Simulation summary

crystal, space group, case, method, remark, result
HfNbGe2Si2, C2, -, PBE, -, shortest distance from Hf to its first shell of neighbours 2.680 Å; longest distance from Hf to its first shell of neighbours 3.359 Å
HfSSe, C2/m, -, PBE+D3(BJ), -, shortest distance from Hf to its first shell of neighbours 2.537 Å; longest distance from Hf to its first shell of neighbours 2.663 Å
Hf5Zr2N7, C2/m, -, PBE, -, shortest distance from Hf to its first shell of neighbours 2.249 Å; longest distance from Hf to its first shell of neighbours 2.294 Å
HfSnO4, P21/c, -, PBEsol, -, shortest distance from Hf to its first shell of neighbours 2.074 Å; longest distance from Hf to its first shell of neighbours 2.084 Å
HfTiO4, P21, -, PBEsol, -, shortest distance from Hf to its first shell of neighbours 2.030 Å; longest distance from Hf to its first shell of neighbours 2.202 Å
Hf2Zr3N5, C2/m, -, PBEsol, -, shortest distance from Hf to its first shell of neighbours 2.213 Å; longest distance from Hf to its first shell of neighbours 2.258 Å
ordered Hf0.25Ti0.75O2, C2/m, -, PBEsol, -, shortest distance from Hf to its first shell of neighbours 2.066 Å; longest distance from Hf to its first shell of neighbours 2.069 Å
ordered HfS1.25Te0.75, Pm, -, PBE+D3(BJ), -, shortest distance from Hf to its first shell of neighbours 2.506 Å; longest distance from Hf to its first shell of neighbours 2.887 Å
ordered Hf0.4Ti0.6N, C2/m, -, r2SCAN, -, shortest distance from Hf to its first shell of neighbours 2.142 Å; longest distance from Hf to its first shell of neighbours 2.256 Å
HfTa2NbC4, P2/m, strained +4.5% in shear between [010] and [001], r2SCAN, doubtful: a label or description may not fit the structure that was computed, shortest distance from Hf to its first shell of neighbours 2.251 Å; longest distance from Hf to its first shell of neighbours 2.309 Å
ordered Hf3Ta0.5Nb0.5C4, C2/m, -, r2SCAN, -, shortest distance from Hf to its first shell of neighbours 2.294 Å; longest distance from Hf to its first shell of neighbours 2.324 Å
ordered Hf0.5Ti0.5Si0.5Ge0.5, Pm, -, PBEsol, -, shortest distance from Hf to its first shell of neighbours 2.614 Å; longest distance from Hf to its first shell of neighbours 2.864 Å
Na3HfF8, Cmcm, (010)-plane biaxial strain: -4.5%, PBE, doubtful, shortest distance from Hf to its first shell of neighbours 1.987 Å
ordered Hf0.25Zr0.75O2, P-42m, (110)-plane biaxial strain: -2%, PBEsol, doubtful, shortest distance from Hf to its first shell of neighbours 2.019 Å; longest distance from Hf to its first shell of neighbours 2.039 Å; strain normal to the (110) plane 1.832 %
Hf3VO8, C2/m, -, PBEsol, -, shortest distance from Hf to its first shell of neighbours 2.043 Å; longest distance from Hf to its first shell of neighbours 2.099 Å
Hf2ZrMoC4, C2/m, -, PBE, -, shortest distance from Hf to its first shell of neighbours 2.285 Å; longest distance from Hf to its first shell of neighbours 2.332 Å
ordered Hf0.25Zr0.25Ti0.5O2, C2/m, -, PBE, -, shortest distance from Hf to its first shell of neighbours 2.067 Å; longest distance from Hf to its first shell of neighbours 2.111 Å
HfZrTi2Si4, Pm, -, PBEsol, -, shortest distance from Hf to its first shell of neighbours 2.618 Å; longest distance from Hf to its first shell of neighbours 2.842 Å
HfVO4, Pc, -, PBEsol, -, shortest distance from Hf to its first shell of neighbours 2.032 Å; longest distance from Hf to its first shell of neighbours 2.236 Å
Hf2Ti2VN5, C2/m, -, r2SCAN, -, shortest distance from Hf to its first shell of neighbours 2.112 Å; longest distance from Hf to its first shell of neighbours 2.281 Å
BaHf2O5, C2/m, -, PBEsol, -, shortest distance from Hf to its first shell of neighbours 1.923 Å
Hf2TiS3Se3, Cm, -, r2SCAN+D3(BJ), -, shortest distance from Hf to its first shell of neighbours 2.522 Å; longest distance from Hf to its first shell of neighbours 2.649 Å
HfTa2C3, C2/m, -, PBE, -, shortest distance from Hf to its first shell of neighbours 2.285 Å; longest distance from Hf to its first shell of neighbours 2.294 Å
ordered Hf0.75Zr0.25O2, P-42m, (001)-plane biaxial strain: +2%, PBEsol, doubtful, shortest distance from Hf to its first shell of neighbours 2.061 Å
HfPtS4, P2/m, -, rev-vdW-DF2, -, shortest distance from Hf to its first shell of neighbours 2.536 Å; longest distance from Hf to its first shell of neighbours 2.544 Å
ordered Hf1.5Zr0.5TaN3, C2, -, PBE, -, shortest distance from Hf to its first shell of neighbours 2.241 Å; longest distance from Hf to its first shell of neighbours 2.280 Å
ordered Hf0.6Ti0.4N, C2/m, -, PBE, -, shortest distance from Hf to its first shell of neighbours 2.205 Å; longest distance from Hf to its first shell of neighbours 2.266 Å
ordered Hf0.75Zr0.25S1.5Se0.5, Cm, -, PBE+D3(BJ), -, shortest distance from Hf to its first shell of neighbours 2.535 Å; longest distance from Hf to its first shell of neighbours 2.657 Å
Hf2TiSiO8, I-4m2, +2.4% [110] uniaxial strain, PBEsol, doubtful, shortest distance from Hf to its first shell of neighbours 2.073 Å
Hf5CN4, C2/m, -, PBE, -, shortest distance from Hf to its first shell of neighbours 2.245 Å; longest distance from Hf to its first shell of neighbours 2.313 Å
ordered Hf1.5Zr1.5N2O3, Cm, -, r2SCAN, -, shortest distance from Hf to its first shell of neighbours 2.056 Å; longest distance from Hf to its first shell of neighbours 2.307 Å
HfTi5N6, P2/m, -, PBEsol, -, shortest distance from Hf to its first shell of neighbours 2.169 Å; longest distance from Hf to its first shell of neighbours 2.174 Å